Simulation summary

CoPdCu (space group Imm2) / WC / N(E) within ~0.2 eV of E_F: 1.191 states/eV per atom / average v_F: 2.431 10⁵ m/s / spin polarisation in the vicinity of the Fermi level: -75.90 % / largest single-site spin moment (m_max): 1.834 μ_B
Cd2Zn3S2Se3 (space group Imm2) / DFT (LDA) / hole effective mass (harmonic mean over directions): 0.227 m0